First-principles data

According to mBEEF, ScTa2Ga4 (I4/mmm) (+1.5% biaxial strain in the (001) plane) has a theoretical band-gap energy of 0.00 eV.